Simulation summary

HSE06 on r²SCAN geometries predicts that a Zn atom (bonded to 4 O; 3.14 Å from the defect) at interstitial H (charge -1; as a hydroxyl; nearest metals Zn at 2.5 Å, Ga at 2.7 Å, Zn at 2.7 Å, In at 2.8 Å and Zn at 2.8 Å) in InGaZnO4 in the amorphous phase (remark: such values missed their lab check; a learned potential made the glass; metals trap two of the electrons, and in HSE06 such forms are almost never as stable as charge +1; includes a lasting rearrangement of the glass) has a quadrupole coupling C_Q of ⁶⁷Zn of 19.8 MHz.